DFT results

WC-type tantalum(IV) carbide (#187) was studied in r²SCAN, where its mean density of states in a window of roughly ±0.2 eV centred on E_F equals 0.784 states/eV per atom and its average Fermi velocity equals 3.813 10⁵ m/s.
SbVS₄ (#187) was studied in LDA, where its mean density of states in a window of roughly ±0.2 eV centred on E_F equals 0.631 states/eV per atom, its electron spin polarization in an energy window around E_F equals -26.86 % and its maximum atom-resolved spin moment equals 0.725 Bohr magnetons.
Within PBEsol, Ta₅SbAs₃ (#8) (under biaxial strain of +2% in the (001) plane, other dimensions fixed) is found to have a mean density of states in a window of roughly ±0.2 eV centred on E_F of 0.372 states/eV per atom, a strain-induced change in total energy of 14.21 meV/atom and a mean in-plane normal stress in the tension-positive convention of 5.745 GPa.
Within r²SCAN, Zr₂TiPtSi₄ (#6) (under biaxial strain of -3% in the (001) plane, other dimensions fixed) (remark: doubtful: the average over energy may be far from the value at the Fermi level itself, and can even change the other way) is found to have a mean density of states in a window of roughly ±0.2 eV centred on E_F of 0.394 states/eV per atom.
Al3Co (Pm-3m) was studied in r²SCAN, where its mean density of states in a window of roughly ±0.2 eV centred on E_F equals 0.328 states/eV per atom.
LaCoO₃ (lanthanum cobaltate) (#74) was studied in WC, where its mean density of states in a window of roughly ±0.2 eV centred on E_F equals 0.726 states/eV per atom, its electron spin polarization in an energy window around E_F equals -64.45 % and its maximum atom-resolved spin moment equals 1.052 Bohr magnetons.
Within LDA, SrYIr4C4 (F222) (at 8 GPa) is found to have a mean density of states in a window of roughly ±0.2 eV centred on E_F of 0.395 states/eV per atom.
Within SCAN, Ag₅InSn₂ (#25) (at p = 2 GPa) is found to have a mean density of states in a window of roughly ±0.2 eV centred on E_F of 0.245 states/eV per atom.
MnFe₂ (#164) (under biaxial strain of -4.5% in the (0001) plane, other dimensions fixed) was studied in PBEsol, where its mean density of states in a window of roughly ±0.2 eV centred on E_F equals 1.412 states/eV per atom and its average Fermi velocity equals 3.344 10⁵ m/s.
Within PBEsol, Re₃Al (#63) is found to have a mean density of states in a window of roughly ±0.2 eV centred on E_F of 0.684 states/eV per atom.
WN (tungsten mononitride) (#186) was studied in PW91, where its mean density of states in a window of roughly ±0.2 eV centred on E_F equals 0.671 states/eV per atom and its average Fermi velocity equals 3.992 10⁵ m/s.
Within WC, W₃Nb₂ (#69) is found to have a mean density of states in a window of roughly ±0.2 eV centred on E_F of 0.541 states/eV per atom.
Within PBE+SOC, a sheet of WVS4 (+1.6% biaxial strain in its plane) is found to have a mean density of states in a window of roughly ±0.2 eV centred on E_F of 0.478 states/eV per atom.
Within LAK, cubic perovskite potassium bismuthate is found to have a mean density of states in a window of roughly ±0.2 eV centred on E_F of 0.330 states/eV per atom.
W (wolfram) (-4.5% isotropic strain within the (001) plane) was studied in rVV10, where its mean density of states in a window of roughly ±0.2 eV centred on E_F equals 0.511 states/eV per atom, its average Fermi velocity equals 7.910 10⁵ m/s, its strain-induced change in total energy equals 121.6 meV/atom and its mean in-plane normal stress in the tension-positive convention equals -26.77 GPa.
Within PBE+U, La2RuMnO6 (Fm-3m) is found to have a mean density of states in a window of roughly ±0.2 eV centred on E_F of 0.422 states/eV per atom, an electron spin polarization in an energy window around E_F of -21.85 % and a maximum atom-resolved spin moment of 3.506 Bohr magnetons.